(0001)-oriented α-quartz (SiO$_2$) with 9.7 × 10¹⁴ geminal surface hydroxyls per cm², etch step (*O)SiF3 + PF5(g) → *OPF4 + SiF4(g) (PF5 breaking the last Si-O back bond; once the site has reacted with 1 HF), 1.44 nm² cell
functional: r²SCAN+rVV10
remark: this method missed its lab check on barriers; the saddle covers only part of the step
energy barrier from the adsorbed reactants to the transition state: 2.91 eV
E(TS) − E(separated reactants): 2.57 eV

the reaction Ir(EtCp)(cod)* → Ir(cyclo[C(CHCH3)CHCHCHCH])(cod)* + H* on Ir(111) precovered with 3.7 NH per nm², 1.61 nm² cell, cod: 1,5-cyclooctadiene
functional: r²SCAN+rVV10//rev-vdW-DF2
remark: the same calculation in rev-vdW-DF2 missed its lab check on clean surfaces' barriers; the search may have missed a lower arrangement of the layer; any barrier to entering the layer is left out
transition-state level on the energy profile, with the gas-phase reactant as zero: -0.55 eV

zinc-blende SiGe (F$\bar{4}$3m, cubic), (V$_{Ge}$–V$_{Si}$) defect complex, an ordered alloy, charge +1, spin 1/2, about Cs symmetry
functional: DD-PBE0 on HSE06 geometries
total germanium spin population: 0.39 electrons
total silicon spin population: 0.61 electrons

cyclo[C(CHCH$_3$)CHCHCHCH]* → cyclo[C(CHCH$_2$)CHCHCHCH]* + H* on Mo(110)
functional: harmonic transition-state theory on r²SCAN+rVV10//rev-vdW-DF2
remark: the same calculation in rev-vdW-DF2 missed its lab check on barriers
log10 of the forward rate constant in s⁻¹ at 200 °C: 10.9
log10 of the forward rate constant in s⁻¹ at 300 °C: 11.2
log10 of the forward rate constant in s⁻¹ at 400 °C: 11.5
log10 k$_b$ (s⁻¹ per site, unit coverages) at 300 °C: 3.2
log10 γ at 300 °C, γ = reaction probability per gas-surface collision: 0.0

Pmn21-HfO$_2$ (polar orthorhombic) as a freestanding (101) slab 8 cation layers thick, indexed on a 3.4 × 5.1 × 3.8 Å cell, bare, faces named by its polarization as cut
functional: r²SCAN on r²SCAN+rVV10 geometries
remark: not checked against measurements
polymorph energy of the bulk from which the slab was cut, measured from the monoclinic (P21/c) bulk: 125.0 meV per cation

intermetallic CaHgSn (P6$_3$mc, hexagonal), r2SCAN structure
functional: PBEsol + Boltzmann transport with a constant mean free path
remark: not checked against measurements
transverse Lorentz-force magnetoresistance Δρ/ρ (mean over three axes, B × MFP = 100 T nm): 4.8 %
transverse Lorentz-force magnetoresistance Δρ/ρ (mean over three axes, B × MFP = 1000 T nm): 140 %
three-axis-averaged longitudinal orbital magnetoresistance at Bλ = 100 T·nm: 1.6 %
three-axis-averaged longitudinal orbital magnetoresistance at Bλ = 1000 T·nm: 18 %

Ga$_2$O$_3$ with an amorphous structure, reaction Ga-O + H2O → Ga-OH + H-O of one molecule with one Ga-O bond, at one 1.82 Å bond picked as typical, with the attacked Ga bonded to 4 O, and the leaving O to 3 Ga at angles of 119° and 133° to the bond, at the transition state
functional: r²SCAN+rVV10
remark: a learned potential made the glass; other bonds change too; the attacked bond doesn't fully break
partial-Hessian imaginary frequency (remaining host atoms fixed): 285 cm^-1
separation between the Ga under attack and the departing O: 1.99 Å
distance between the attacked Ga and the O of the molecule: 1.97 Å
separation between the incoming molecule's O and the transferred H: 2.29 Å
distance between the leaving-group oxygen and the transferring hydrogen: 0.99 Å

a-HfO$_2$/a-In$_2$O$_3$ stack, In atom (bonded to 5 O at 2.12 to 2.27 Å; 5.0 Å into the amorphous In2O3 from the interface) in a stack
functional: HSE06 ΔSCF
remark: atoms' shifts narrowly missed their lab check; one small model of the interface
In 3d core-electron binding energy shift (ΔCEBE), with the a-In$_2$O$_3$ interior average set to zero: 0.35 eV

polar orthorhombic (Pca21) Hf0.5Zr0.5O2 with Gd on 3.12% of the cation sites and Ta on 3.12% of the cation sites, stress-free, one quasi-random Hf15Zr15GdTaO64 cell
functional: PBEsol
remark: not checked against measurements
B$_H$: 210 GPa
isotropic aggregate shear modulus, (G$_V$ + G$_R$)/2: 106 GPa

amorphous InGaZnO4, In atom (bonded to 6 O at 2.09 to 2.35 Å), defect-free, quenched sample 8
functional: r2SCAN
remark: such values missed their lab check, which had only other elements; a learned potential made the glass
¹¹⁵In NMR quadrupolar coupling parameter C_Q: 139 MHz
EFG asymmetry parameter η: 0.45

B + Ta system (two neutral atoms in free space), lowest electronic state found
functional: scalar-relativistic r²SCAN
excitation energy from the lowest to the next electron configuration found at 1.1 Å: 0.88 eV
excitation energy from the lowest to the next electron configuration found at 1.2 Å: 0.59 eV
excitation energy from the lowest to the next electron configuration found at 1.3 Å: 0.25 eV
excitation energy from the lowest to the next electron configuration found at 1.4 Å: 0.03 eV
excitation energy from the lowest to the next electron configuration found at 1.5 Å: 0.19 eV
excitation energy from the lowest to the next electron configuration found at 1.6 Å: 0.36 eV

reaction CH$_2$NH$_2$(a) → CHNH$_2$(a) + H(a) on IrSi(011), Si termination, b < a < c axis convention
functional: RPBE//rev-vdW-DF2
remark: not checked against measurements
reaction energy with each species adsorbed separately: 0.34 eV

tetragonal perovskite lead titanium oxide, H$_{O}$, on the 1b site with 1 Ti neighbours at a mean 1.76 Å
functional: DD-RSH-CAM
remark: a further charge may be stable; this method missed its lab check
most positive stable charge state: 1 e
lowest stable charge state: 0.00 e

one Cu atom on free-standing monolayer 1H-MoSe2 with two Se vacancies, one in each face and as close as they can be
functional: HSE06+rVV10 on r²SCAN+rVV10 geometries
remark: not checked against measurements
through-sheet diffusion barrier from where the atom lands: 2.32 eV

gaseous imidazole, C atom (bonded to H, C and N; the higher in binding energy of 2 such), isolated molecule
functional: r²SCAN+rVV10
C-H bond distance: 1.08 Å
d_C-C: 1.37 Å
C-N bond distance: 1.37 Å

reaction 1/2 [Cu(Me-amd)]2(g) + [AlCl3]2(g) + 5/2 H2(g) → CuAl2(s) + CH3CHNCH3(g) + HCN(g) + 6 HCl(g), Me-amd: N,N'-dimethylacetamidinate
functional: rev-vdW-DF2
remark: this method missed its lab check, putting depositions too far uphill
ΔE$_{el}$ for the reaction: 8.20 eV
Gibbs free energy of reaction at 200 °C and 1 bar partial pressure of each gas: 4.97 eV
Gibbs free energy of reaction at 300 °C and 1 bar partial pressure of each gas: 4.35 eV
Gibbs free energy of reaction at 400 °C and 1 bar partial pressure of each gas: 3.74 eV

bare Pnma-NiSi(010) (b < a, c), reaction HfCl4 → HfCl3* + Cl* at a full inhibitor layer of aniline (bound by aniline → C6H6N* + H*; 2.7 per nm²), less one molecule per cell,, 1.13 nm² cell, gas at 10 Pa
functional: transition-state theory on rev-vdW-DF2//r²SCAN+rVV10
remark: not checked against measurements; other bonds change too; the product can fall back, so it assumes a further step that takes 1 s; the slab has a lower form; with estimated vibrations
base-10 logarithm of the per-site net rate in s⁻¹ at 150 °C, assuming no competing reactions: -3.6
base-10 logarithm of the per-site net rate in s⁻¹ at 250 °C, assuming no competing reactions: -5.3
base-10 logarithm of the per-site net rate in s⁻¹ at 350 °C, assuming no competing reactions: -6.6

osmium (P6$_3$/mmc, hexagonal), isolated 1.19 nm thick (10$\bar{1}$0) slab, 10 atomic layers, both faces Os-terminated and cut 0.79 Å above the next layer, 300 K, current along [1-210]
functional: RPBE on rescaled r²SCAN geometries
remark: not checked against measurements; functionals differ widely on its moments
ballistic-limit G/W (chemical potential shift Δμ = -0.2 eV): 18.2 G₀/nm
ballistic-limit G/W (chemical potential shift Δμ = -0.1 eV): 19.5 G₀/nm
ballistic-limit G/W (chemical potential shift Δμ = +0.1 eV): 19.3 G₀/nm
ballistic-limit G/W (chemical potential shift Δμ = +0.2 eV): 19.6 G₀/nm

the gas-phase reaction Sn(allyl)Me3 → SnMe3 + allyl
functional: a collision-limit estimate on ωB97M(2)//PBE0-D3(BJ)
remark: not checked against measurements
upper-bound log10 k(p→∞) at 200 °C, with k in s⁻¹: -7.6
upper-bound log10 k(p→∞) at 300 °C, with k in s⁻¹: -3.0
upper-bound log10 k(p→∞) at 400 °C, with k in s⁻¹: 0.2

V_O defect in amorphous Ga-Zn oxide, Ga/Zn = 5/1, 174-atom sample no. 5
functional: DD-PBE0
remark: a learned potential made the glass; not checked against measurements
E$_c$ − E(+2/0), lowest-energy site for each charge state: 0.93 eV

AlH(CH$_3$)$_2$Cl* + Ti(CH$_3$)Cl$_2$* ⟶ Al(CH$_3$)$_2$Cl* + TiH(CH$_3$)Cl$_2$* step at the Al-terminated γ-TiAl (110) slab
functional: rev-vdW-DF2
remark: this method puts whole depositions too far uphill; a bond is so stretched that an adsorbate may be little more than its pieces
reaction energy with each species adsorbed separately: -0.48 eV

the gas-phase reaction SiH2Br2 → SiHBr + HBr
functional: ωB97M-V
ν‡ (magnitude of the imaginary frequency): 718 cm^-1
r(Si···Br) of the scissile bond in the transition structure: 2.721 Å
r(Si···H) of the scissile bond in the transition structure: 1.71 Å
length of the forming Br-H bond in the transition state: 1.629 Å

intermetallic Al$_5$Mo (R$\bar{3}$c, rhombohedral), anti-site disordering, long-range order parameter -0.01, where 1 is ordered and 0 random, atoms at rest, averaged over directions
functional: LDA + Kubo-Greenwood on PBEsol geometries
remark: not checked against measurements; a cell changed shape, which a film might not allow
ρ$_{res}$: 120 uOhm cm

the gas-phase reaction SnMe2 → SnMe + Me
functional: r²SCAN-D4//PBE0-D3(BJ)
remark: spin-orbit coupling is treated only roughly
DH_298 (bond dissociation enthalpy): 211.5 kJ/mol

polar Pca2₁ Hf$_{0.5}$Zr$_{0.5}$O$_2$ with cation-site fractions of 6.25% Ga and 6.25% Ta, stress-free, one quasi-random Hf14Zr14Ga2Ta2O64 cell, single domain, axis 1 the long one and 3 along the polarization as counted from fluorite
functional: r²SCAN+rVV10
remark: not checked against measurements
piezoelectric stress constant e33: -1.67 C m⁻²
piezoelectric stress constant e31: -2.30 C m⁻²
piezoelectric stress constant e32: -1.83 C m⁻²
piezoelectric stress constant e15: -0.35 C m⁻²
piezoelectric stress constant e24: 0.76 C m⁻²

polar o-HfO$_2$ with 6.25% of the cations replaced by Si, (111) film at -1% biaxial strain, one quasi-random Hf30Si2O64 cell, uniform polarization reversal with oxygen crossing the cation planes, through Pbcm
functional: HSE06 on r²SCAN+rVV10 geometries
remark: not checked against measurements
transition-state energy for polarization switching, relative to the initial polar state: 211.0 meV per formula unit

CCC adsorbed on the Ru (10$\bar{1}$5) facet
functional: optB88-vdW//rev-vdW-DF2
remark: the same calculation in rev-vdW-DF2 missed its lab check
reaction energy of formation from gaseous CH$_4$ and gaseous H$_2$: 4.01 eV

a-In–Ga–Zn–O with cation ratio In:Ga:Zn = 1:3:2, Ga atom (bonded to 5 O; 2.42 Å from the defect) at an O vacancy holding two H (charge +2; as one H on metal and a hydroxyl; the missing O was bonded to 1 In, 1 Ga and 2 Zn; nearest metals Ga at 1.7 Å, Zn at 2.1 Å, Zn at 2.3 Å, In at 2.8 Å and Ga at 3.5 Å)
functional: HSE06 on r²SCAN geometries
remark: such values missed their lab check; a learned potential made the glass; the sign means little, as η is near 1
quadrupole interaction constant C_Q of the ⁷¹Ga nucleus: -7.3 MHz

an NbOI2-type monolayer of NbOBr2, at -2% strain along the halogen-bridged axis with the other axis held, relaxed from a polar start
functional: r²SCAN+rVV10
remark: not checked against measurements
2D stress along the metal-oxygen chain axis (positive if tensile): -0.06 N/m
2D stress along the halogen-bridged axis (positive if tensile): -1.53 N/m

6-atom Sn cluster on the bare α-Al$_2$O$_3$(0001) surface, lowest form found, unreacted with the surface
functional: HSE06+D3(BJ)//r²SCAN+rVV10
remark: the same calculation in r2SCAN+rVV10 missed its lab check
binding energy per atom relative to isolated adatoms (positive = bound): 1.24 eV
average binding energy per atom of the supported cluster, free-atom reference (positive = bound): 3.17 eV
ΔE of fission into supported clusters of size 4 and 2: 1.78 eV

aqueous reaction H3PO4 + Y(OH)2(OY(OH)2(H2O))(H2O) → Y(OH)2(OP(O)(OH)2)(H2O) + Y(OH)3(H2O), undissociated molecules at 1 mol/L in pure water, no explicit solvent
functional: ωB97M-V/SMD//B3LYP-D4
remark: checked against only a few measurements
change in Gibbs energy on reaction at 25 °C: -35.5 kJ/mol
reaction electronic energy: -41.7 kJ/mol

3C-SiC (F-43m) with Te on 6.25% of the C sites (3.0×10²¹ cm⁻³), periodic array of neutral dopants, at the undoped r2SCAN lattice, no spin-orbit coupling
functional: TASK on r²SCAN geometries
remark: not checked against measurements; the mass is rough, as the band is strongly mixed
band velocity at E$_F$ normalised to the undoped value after correction for band folding by the dopant array: 1.01